First-principles data

N at the Σ7 (21-30)[0001] STGB in hcp Ru, interstitial dopant, areal concentration 3.28×10¹⁸ m⁻²; PBEsol + Landauer transport (remark: the same calculation in r2SCAN missed its lab check on pure metals' clean boundaries); excess specific resistance relative to the clean boundary 0.127 fΩ m²; specific resistance 0.707 fΩ m²; mean reflection coefficient for electrons 50.7 %; Landauer G/A 0.7176 ×10¹⁵ S/m²
Cu at the Σ9 (114)[1-10] symmetric tilt grain boundary in bcc Mo, substituting for Mo, 1.19 solute atoms per nm²; LAK + Landauer transport (remark: the same calculation in r2SCAN missed its lab check on pure metals' clean boundaries; may not be converged); excess specific resistance relative to the clean boundary -0.041 fΩ m²; specific resistance 0.918 fΩ m²; mean reflection coefficient for electrons 52.1 %; Landauer G/A 0.5675 ×10¹⁵ S/m²
oxygen interstitial in an asymmetric Σ27 CSL boundary of fcc copper, misorientation angle 35.4°, boundary planes (1 -4 1)/(-11 -4 5), number 2 of 91 candidate sites, most stable first, ranked by a machine-learned force field, solute areal density 1.23 nm⁻²; PBEsol + Landauer transport (remark: the same calculation in r2SCAN missed its lab check on pure metals' clean boundaries); excess specific resistance relative to the clean boundary 0.126 fΩ m²; specific resistance 0.294 fΩ m²; mean reflection coefficient for electrons 25.0 %; Landauer G/A 0.8504 ×10¹⁵ S/m²